Calculated properties

## the reaction HCOOH* → COOH* + H* on Mo(321) precovered with 5.4 I per nm², 1.11 nm² cell
r2SCAN+rVV10//rev-vdW-DF2 results
remark: not checked against measurements; the layer rearranges into a higher form than its reference, and a lower one may exist
ΔrE for separately adsorbed species: -0.62 eV

## atomic Co adsorbed on Al/Co-terminated CoAl(110) precovered with 4.4 AlCl per nm², surface cell area 0.91 nm²
rev-vdW-DF2 results
minimum adsorbate–surface Co–Al distance: 2.35 Å
minimum Co-Co bond length between adsorbate and surface: 2.63 Å

## In-Zn-O in the amorphous phase (In:Zn at. ratio 1:2), O atom (bonded to 2 In and 2 Zn; to 2 In and 3 Zn without the defect; 2.65 Å from the defect) at an O vacancy (charge +2; the missing O was bonded to 1 In and 3 Zn; nearest metals Zn at 2.0 Å, Zn at 2.1 Å, Zn at 2.5 Å, In at 2.8 Å and In at 2.9 Å)
r²SCAN results
remark: not checked against measurements; a learned potential made the glass; includes a lasting rearrangement of the glass; without the cell's charged background, about 0.2 eV higher per unit of positive charge; with the core hole its sign may differ
O 1s XPS binding energy shift (initial-state approximation) referenced to the mean of all O sites in the defect-free film: 0.32 eV
initial-state O 1s core-level binding energy shift relative to the same atom in the defect-free structure: 0.42 eV

## Ni substituting for Ru at the Σ9 (221)[1-10] symmetric tilt grain boundary in CsCl-type RuAl, 3.75 solute atoms per nm²
LAK + Landauer transport results
remark: the same calculation in r2SCAN missed its lab check on pure metals' clean boundaries; the solute hardly binds there; the solute's site lies off the boundary plane; may not be converged
solute contribution to the specific grain boundary resistance: 0.423 fΩ m²
RA product: 1.32 fΩ m²
mean electron reflection probability: 64.6 %
conductance per area from the Landauer formula: 0.4878 ×10¹⁵ S/m²

## *AlClI → *AlI + *Cl on Ni2Al3(10-11) (Al-terminated)
optB88-vdW//rev-vdW-DF2 results
remark: this method puts whole depositions too far uphill
ΔrE for separately adsorbed species: -0.38 eV

## vitreous SrTiO3, reaction Ti-O + NH3 → Ti-NH2 + H-O of one molecule with one Ti-O bond, at one 1.83 Å bond picked as typical, with the attacked Ti bonded to 5 O, and the leaving O to 2 Ti and 2 Sr at angles of 90°, 94° and 129° to the bond, at the transition state
r2SCAN+rVV10 results
remark: a learned potential made the glass; other bonds change too; the attacked bond doesn't fully break
Bader atomic charge Q of the attacked titanium centre: 2.24 e
Bader charge q(O) of the leaving atom: -1.30 e
net Bader charge on the reacting molecule's N: -1.43 e
AIM charge on the hydrogen atom being transferred: 0.55 e

## baddeleyite-type HfO2, Mg_Hf-Zr_Hf complex, charge -1, spin 1/2, about C1 symmetry, nucleus: Mg with 6 O at 2.02 to 2.24 Å, part of the defect, 2.17 Å from the atom with the most spin
PBEsol on HSE06 geometries results
remark: this charge is never the stable one; the isotropic part lacks core polarization
²⁵Mg isotropic hyperfine coupling constant: 1.94 MHz
axial component b of the ²⁵Mg hyperfine tensor (A∥ = A_iso + 2b): -0.16 MHz

## amorphous Si2N2O with NH2, OH and NH surface densities of 1.7, 3.4 and 3.4 nm⁻², respectively, etch step (*O)2Si(OH)2 + H2O(g) → (*O)Si(OH)3 + *OH (H2O breaking the Si-O back bond; once the site has reacted with 1 H2O), initial d(Si-O) = 1.60, 1.63, 1.63, 1.63 Å at the reacting Si, 1.60 Å bond broken, cell area 1.18 nm²
r2SCAN+rVV10 results
remark: its edge-sharing tetrahedra may be unusually reactive; one patch of a glass that a learned potential made; one site of one small amorphous model; the surface is metastable, as it has a lower form
zero-point energy difference, product minus isolated reactants: 0.07 eV

## Nb [Im-3m], (112)[11-1] shear loading, all other σij = 0
r²SCAN results
true (Cauchy) shear stress when sheared by 1.4%: 0.39 GPa
true (Cauchy) shear stress when sheared by 3.5%: 1.11 GPa

## In-Ga-O in the amorphous phase (In:Ga at. ratio 1:5), O atom (bonded to 1 In and 2 Ga; 3.90 Å from the defect) at an O vacancy with two H 4.0 and 5.8 Å away (charge +2; as one H on metal and a hydroxyl; the missing O was bonded to 3 Ga; the metals nearest to the vacant site are Ga at 2.1 Å, Ga at 2.2 Å, Ga at 2.6 Å, Ga at 2.8 Å and Ga at 3.0 Å)
r²SCAN results
remark: not checked against measurements; a learned potential made the glass; includes a lasting rearrangement of the glass; without the cell's charged background, about 0.2 eV higher per unit of positive charge; with the core hole its sign may differ
O 1s XPS binding energy shift (initial-state approximation) referenced to the mean of all O sites in the defect-free film: 0.42 eV
initial-state O 1s core-level binding energy shift relative to the same atom in the defect-free structure: 0.50 eV

## Si-doped Ru(0001)/bilayer graphene coincidence interface, 1 solute atom/0.82 nm², supercell matching 13:16 surface cells, rotation θ = 13.9°, ε(graphene) = -1%, -1%
rev-vdW-DF2 results
remark: not checked against measurements; an idealized interface, with no sites tried inside the graphene
energy change on moving the solute from a substitutional site in bulk Ru to the most stable segregation site: -1.13 eV

## amorphous mixed oxide of indium, gallium and zinc in the atomic proportions 10:1:1, In atom (bonded to 6 O; to 5 O without the defect; 2.99 Å from the defect) at interstitial H (charge +1; as a hydroxyl; nearest metals Zn at 2.5 Å, In at 2.8 Å, In at 2.9 Å, In at 3.0 Å and In at 3.0 Å)
LAK on r2SCAN geometries results
remark: such values missed their lab check, which had only other elements; a learned potential made the glass; the structure isn't a minimum in HSE06; includes a lasting rearrangement of the glass; the sign means little, as η is near 1
¹¹⁵In quadrupolar coupling constant C_Q: -201 MHz

## polar orthorhombic (Pca21) ZrO2 with Mg on 3.12% of the cation sites and Mo on 3.12% of the cation sites, stress-free, one quasi-random Zr30MgMoO64 cell, uniform polarization reversal with oxygen crossing the cation planes, through Pbcm
r2SCAN+rVV10 results
VTS per cation: 32.92 Å³
calculated bandgap (at the transition state): 2.11 eV

## α-cristobalite SiO2(101) surface with 2.4 OSi(CH3)3 and 2.4 OH groups per nm², C atom (in C5H5F3O2; bonded to O and 2 C, and to C of the surface) of reacted trifluoroacetylacetone (enol) (turned into C6H8F3O2 (with CH3 from the slab, on Si)), adsorbed at an areal density of 0.61/nm²
r2SCAN+rVV10 results
remark: one of several forms of this termination; other products may be lower
carbon–oxygen bond length: 1.44 Å
lower end of the C–C bond-length range: 1.50 Å
maximum C–C bond length: 1.54 Å
length of the C–C bond to the surface: 1.52 Å
Δz above the uppermost heavy atom of the adsorbate-free surface: -0.1 Å

## amorphous mixed oxide of indium, gallium and zinc in the atomic proportions 2:1:2, O atom (bonded to 2 In and 1 Zn at 1.92 to 2.21 Å), defect-free, melt-quenched sample 5
r²SCAN results
remark: such values missed their lab check; a learned potential made the glass
NQCC C_Q for ¹⁷O: 2.28 MHz
asymmetry parameter of the nuclear quadrupole interaction: 0.82

## post-reactive complex for TiHCl3 + AlH3 → TiH2Cl2 + AlH2Cl (ligand exchange, gas phase), spin-zero state
ωB97X-D3(BJ) results
S − ΣS(free reactants) at 298 K, 1 bar: -137.5 J/(mol K)
length of the additional Ti-Al bond between the two reactants: 2.71 Å
Mayer bond index of the additional Ti–Al bond joining the two reactants: 0.46
length of the additional Ti-H bond between the two reactants: 1.81 Å
Mayer bond index of the additional Ti–H bond joining the two reactants: 0.49
net charge of the first reactant fragment from Hirshfeld population analysis: -0.13 e

## wurtzite AlN, Re_Al center, total spin moment of 0 μB in the +4 charge state and 1 μB in the +3 charge state
DD-r2SCAN results
remark: an unsure charge correction
mass-weighted atomic displacement between the relaxed +4 and +3 charge states: 1.20 amu^½ Å
peak atomic displacement for the +4/+3 charge-state pair: 0.07 Å

## amorphous mixed oxide of indium, gallium and zinc in the atomic proportions 3:1:2, O atom (neighbours Zn at 2.04 Å (which has 5 O), In at 2.10 Å (5 O), In at 2.18 Å (5 O), In at 2.28 Å (5 O); 2.36 Å from the defect) at an O vacancy (charge +2; the missing O was bonded to 4 In; nearest metals In at 2.3 Å, In at 2.4 Å, In at 2.5 Å, In at 2.6 Å and Ga at 3.5 Å)
r2SCAN with half a core hole results
remark: such values missed their lab check; a learned potential made the glass
O K-edge absorption onset shift relative to the same atom without the defect: -0.37 eV
defect-induced shift of the same atom's O K-edge absorption centroid: -0.25 eV

## As vacancy with added H near the Al2O3/In-terminated InAs(001) interface, 2.0 Å beneath interface 1 in InAs, upper cation-terminated (001) InAs–Al2O3 interface
HSE06 results
remark: one site in one model; a nearby site is lower; a lower state of another sort isn't counted; includes a wider rearrangement of the stack; the defect moves or rebonds away from this site; its depth differs with its charge; not checked against measurements
dissociation energy to interstitial H 7.0 Å inside the InAs, Fermi level at the bottom of the InAs conduction band: 0.06 eV

## m-ZrO2, Ga_Zr-Nb_Zr complex, charge -1, spin 1/2, about C1 symmetry, nucleus: O with 1 Nb at 2.00 Å and 2 Zr at 2.10 to 2.14 Å, 2.0 Å from the atom with the most spin
r2SCAN on HSE06 geometries results
remark: the sign means little, as η is near 1
¹⁷O CQ: -1.30 MHz

## clean (100) surface of germanium with p(2×2) ordering of buckled dimers, N atom (in C6H18N3Sn; bonded to 2 C and Sn) of the adsorbed product of the step Sn(NMe2)4 → Sn(NMe2)3* + NMe2*, adsorbed at an areal density of 0.78/nm²
r2SCAN ΔSCF on r2SCAN+rVV10 geometries results
remark: its lab check passed, but had no case like this; the product may have lower forms
N 1s BE (vs. E_vac of the adsorbate-free surface, one-point calibration to experiment): 403.38 eV

## the transition state of the gas-phase ligand exchange ReF6 + BCl3 → ReClF5 + BCl2F, doublet path, step 2 of 2
ωB97X-D3(BJ) results
magnitude of ν_imag: 126 cm⁻¹
net charge of the first reactant fragment from Hirshfeld population analysis: 0.04 e
spin density summed over the first reactant's atoms: 0.98

## a-InGaZnO4 cooled at a rate of 270 × 10¹² K/s, O atom (of a hydroxyl; neighbours In at 2.16 Å (which has 6 O), In at 2.25 Å (6 O), Zn at 2.26 Å (5 O), Zn at 2.45 Å (5 O); H at 0.969 Å; 0.97 Å from the defect) at interstitial H (charge +1; as a hydroxyl; nearest metals In at 2.5 Å, Zn at 2.5 Å, Zn at 2.7 Å, Zn at 2.7 Å and In at 2.7 Å)
r2SCAN with a full core hole results
remark: such values missed their lab check; a learned potential made the glass
O K-edge absorption onset shift relative to the same atom without the defect: 2.15 eV
defect-induced shift of the same atom's O K-edge absorption centroid: 0.90 eV

## the aqueous cleavage of the B-O bond of B(OH)2-OSi(OH)3 (a cluster model of borosilicate glass) by acid hydrolysis with H3O⁺, 6 further explicit waters, etchant at 1 mol/L, an alternative to the lowest path found, associative path
PBE0-D3(BJ)/SMD//B3LYP-D4 results
remark: this method missed its lab check; probably too high, as the hydronium must stay beside the bond
Gibbs free energy barrier at 25 °C (largest rise from the reactants or any preceding minimum): 51.9 kJ/mol

## amorphous mixed oxide of indium, gallium and zinc in the atomic proportions 5:1:6, In atom (with a share of the trapped electrons; neighbours O at 2.10, 2.32, 2.35, 2.39 and 2.47 Å; nearest metal Zn at 2.72 Å; 2.86 Å from the defect) at interstitial H (charge -1; as a hydroxyl; nearest metals Zn at 2.6 Å, In at 2.7 Å, Ga at 2.8 Å, In at 2.9 Å and In at 2.9 Å)
HSE06 on r2SCAN geometries results
remark: such values missed their lab check, which had only other elements; a learned potential made the glass; it may ionize in a larger cell; metals trap two of the electrons, and in HSE06 such forms are almost never as stable as charge +1
¹¹⁵In quadrupolar coupling constant C_Q: -414 MHz
asymmetry parameter of the nuclear quadrupole interaction: 0.06

## single Sr atom on unsupported 1H-phase WS2 monolayer with a pore left by removing one W and its full shell of six S
rev-vdW-DF2 on r2SCAN+rVV10 geometries results
remark: not checked against measurements; the empty opening is metastable; leaving the opening costs more
ΔE‡ for passage through the sheet, relative to the landing site: 0.78 eV

## Hf0.5Zr0.5O2:(La,Ta) in the polar Pca2₁ phase, on 6.25% and 6.25% of cation sites respectively, (001) film, 0% biaxial strain, Hf14Zr14La2Ta2O64 SQS cell, homogeneous polarization switching via Pbcm with O crossing the cation planes
r2SCAN+rVV10 results
VTS per cation: 33.47 Å³
calculated bandgap (at the transition state): 4.12 eV

## reaction Rh(Cp)* + O* → Rh* + cyclo[CH(O)CHCHCHCH]* on Rh(100)
RPBE//rev-vdW-DF2 results
transition-state energy relative to the separately adsorbed reactants: 2.50 eV

## (0001) surface of β-Si3N4 with 6.0 NH2 nm⁻² and 6.0 NH nm⁻², etch step (*N)2Si(OH)2 + H2O(g) + NH3(g) → (*N)Si(OH)3 + *NH + NH3(g) (H2O breaking the Si-N back bond, with NH3 as the proton's relay; once the site has reacted with 1 H2O; the site also has a dative bond to *NH2), 1.50 nm² surface cell
HSE06-D3(BJ)//r2SCAN+rVV10 results
remark: r2SCAN+rVV10 missed its lab check on barriers; a barrierless path may exist; a higher saddle may lie on the way; a lower path may exist; other bonds change too; the saddle covers only a later part of the step
activation barrier relative to the adsorbed state: 2.79 eV
saddle-point energy relative to the separated reactants: 1.82 eV

## amorphous In-Ga-Zn oxide (In:Ga:Zn = 1:4:1), O atom (neighbours Ga at 1.93 Å (which has 4 O), Ga at 1.94 Å (4 O), In at 2.33 Å (5 O), In at 2.41 Å (5 O); 2.8 Å from the defect) at an O vacancy (charge +2; the missing O was bonded to 3 Ga; nearest metals Ga at 1.7 Å, Ga at 2.3 Å, Ga at 2.3 Å, Ga at 3.4 Å and Ga at 3.6 Å)
r2SCAN with a full core hole results
remark: such values missed their lab check; a learned potential made the glass
O K-edge absorption onset shift relative to the same atom without the defect: -0.40 eV
defect-induced shift of the same atom's O K-edge absorption centroid: -0.44 eV

## tetragonal (P42/nmc) Hf0.5Zr0.5O2 with Sc on 6.25% of the cation sites and P on 6.25% of the cation sites, stress-free, one quasi-random Hf14Zr14Sc2P2O64 cell
r2SCAN+rVV10 results
remark: the tetragonal cell is distorted, and is tetragonal only on average
mass density: 7.716 g/cm^3

## carbon on the oxygen site with added hydrogen near the interface of a-Al2O3 on a-InGaZn4O7, 6.6 Å into the a-InGaZn4O7 from interface 1
HISS results
remark: one site in one model; one charge is only metastable; the glass itself may hold the carrier; the passivant doesn't stay bonded at the defect; includes a wider rearrangement of the stack; an unsure charge correction; its depth differs with its charge; the same calculation in HSE06 missed its lab check
+5/+4 CTL referenced to the VBM of amorphous InGaZn4O7: 4.01 eV